compound, space group, case, theory, remark, principal ²⁷Al hyperfine value (smallest in size) [MHz], principal ²⁷Al hyperfine value (middle in size) [MHz], principal ²⁷Al hyperfine value (largest in size) [MHz]
wurtzite AlN, P63mc, "Ca on Al's site next to Sc on Al's site, charge 0, spin 1/2, about C1 symmetry, nucleus: Al with 4 N at 1.85 to 1.90 Å, 1.9 Å from the atom with the most spin", HSE06, the isotropic part lacks core polarization, -26.8, -29.1, -29.9